[RPBE+D4] diffusion of the interstitial N in bulk tetragonal MoSi2 (remark: the same calculation in r2SCAN missed its lab check): E_mig = 1.21 eV
[DFT (r2SCAN)] anatase titanium dioxide (I41/amd, No. 141), diffusion of interstitial S, path: the lowest for long-range travel, charge +2 (remark: not checked against measurements): E_mig = 1.14 eV, ΔV_m (> 0 if the migration barrier rises under compression) = 3.6 Å3, ∂E_m/∂ε_biax in the (001) plane, tensile strain positive = 75 meV/%, minimum strain derivative of the migration barrier over orientations, uniaxial stress along [100] (tensile strain positive) = 4 meV/%, maximum strain derivative of the migration barrier over orientations, uniaxial stress along [100] (tensile strain positive) = 57 meV/%
[DFT (r2SCAN)] diffusion of the pair of substitutional Sb and a vacancy on Si sites along the Σ5 (310)[001] symmetric tilt grain boundary in fluorite NiSi2 (remark: not checked against measurements; a lower path may exist): activation energy for migration along [001] = 1.89 eV, activation energy for migration along [1-30] = 2.13 eV, migration barrier along the easiest direction, referenced to bulk = 0.30 eV, migration barrier in the easiest direction minus the bulk's, plus the segregation energy = -0.41 eV
[RPBE] diffusion of the pair of substitutional B and a vacancy on Si sites along the coincidence interface of Si-terminated NiSi2(111) with O-terminated α-quartz SiO2(0001), matched at 7:4 surface cells, rotated by 19.1°, SiO2 strained by 2.4% and 2.4% (remark: the same calculation in r2SCAN missed its lab check; an idealized interface; a lower path may exist): activation energy for migration along [-101] = 2.41 eV, activation energy for migration along [1-21] = 2.41 eV, migration barrier along the easiest direction, referenced to bulk = 1.07 eV, migration barrier in the easiest direction minus the bulk's, plus the segregation energy = 0.13 eV
[DFT (r2SCAN)] dinickel silicide (Ni2Si) (Pnma, No. 62), vacancy-assisted Li migration, replacing nickel, paired with a nickel vacancy, b the shortest and c the longest axis (remark: not checked against measurements; activation energies built on it missed their lab check): E_m along [010] = 1.41 eV, upper bound on the migration barrier within the (001) plane = 1.46 eV, upper bound on the 3D migration barrier = 1.63 eV, peak energy of the highest impurity–vacancy exchange step, measured from the most strongly bound impurity–vacancy pair = 1.34 eV
[optB86b-vdW on r²SCAN geometries] tungsten disilicide (WSi2) (I4/mmm, No. 139), diffusion of interstitial Sb (remark: not checked against measurements): barrier to migration parallel to the (001) plane = 2.80 eV, upper bound on the 3D migration barrier = 3.74 eV
[RPBE] diffusion of the interstitial N along the coincidence interface of RuAl(110) with N-terminated TiN(111), domain-matched at 13:21 surface unit cells, 11.3° twist, TiN carrying strains of 1.7% and -1.2% (remark: the same calculation in r2SCAN missed its lab check; an idealized interface): activation energy for migration along [001] = 1.62 eV, activation energy for migration along [1-10] = 1.62 eV, migration barrier along the easiest direction, referenced to bulk = -0.02 eV, migration barrier in the easiest direction minus the bulk's, plus the segregation energy = -0.22 eV
[PBEsol on r²SCAN geometries] NiAl (Pm-3m), Bi migration by the vacancy mechanism, starting from Bi on Ni's site and a vacancy of Ni, whose lowest pair has Bi moved to Al's site (remark: not checked against measurements; an upper bound; activation energies built on it missed their lab check): migration barrier in all three dimensions = 2.46 eV, peak energy of the highest impurity–vacancy exchange step, measured from the most strongly bound impurity–vacancy pair = 1.14 eV
[PBEsol on r²SCAN geometries] vanadium nitride (VN) (P-6m2, No. 187), vacancy-assisted Y migration, on the V sublattice, in a pair with one V vacancy (remark: not checked against measurements; a structure wasn't relaxed in its final electronic state; activation energies built on it missed their lab check): barrier to migration parallel to the (001) plane = 3.13 eV, upper bound on the 3D migration barrier = 3.41 eV, peak energy of the highest impurity–vacancy exchange step, measured from the most strongly bound impurity–vacancy pair = 1.25 eV
[optB86b-vdW on r²SCAN geometries] zirconium nitride (ZrN) (Fm-3m, No. 225), vacancy-assisted Os migration, on the Zr sublattice, in a pair with one Zr vacancy (remark: not checked against measurements; a structure wasn't relaxed in its final electronic state; activation energies built on it missed their lab check): migration barrier in all three dimensions = 3.09 eV, peak energy of the highest impurity–vacancy exchange step, measured from the most strongly bound impurity–vacancy pair = 3.10 eV
[optB86b-vdW on r²SCAN geometries] Ti2AlC (titanium aluminum carbide) (P63/mmc, No. 194), vacancy-assisted Ge migration, on the Al sublattice, in a pair with one Al vacancy (remark: not checked against measurements; activation energies built on it missed their lab check): barrier to migration parallel to the (001) plane = 0.85 eV, peak energy of the highest impurity–vacancy exchange step, measured from the most strongly bound impurity–vacancy pair = 0.68 eV
[DFT (PBEsol)] cuprite cuprous oxide, diffusion of interstitial Ni, path: the lowest for long-range travel, charge 0 (remark: not checked against measurements): E_mig = 0.44 eV